an isolated pair of neutral O and Te atoms, lowest electronic state found, classical scattering by the repulsive part of the potential, by centre-of-mass energy by scalar-relativistic ωB97M-V (remark: not checked against measurements) => diffusion cross-section Q⁽¹⁾ at E = 100 eV 3.15 Å², diffusion cross-section Q⁽¹⁾ at E = 300 eV 1.88 Å², diffusion cross-section Q⁽¹⁾ at E = 1000 eV 0.913 Å², diffusion cross-section Q⁽¹⁾ at E = 3000 eV 0.416 Å²
free pair of neutral chromium and lead atoms, lowest electronic state found, classical scattering by the repulsive part of the potential, by centre-of-mass energy by scalar-relativistic ωB97M-V (remark: not checked against measurements) => diffusion cross-section Q⁽¹⁾ at E = 100 eV 4.94 Å², diffusion cross-section Q⁽¹⁾ at E = 300 eV 3.03 Å², diffusion cross-section Q⁽¹⁾ at E = 1000 eV 1.65 Å², diffusion cross-section Q⁽¹⁾ at E = 3000 eV 0.895 Å²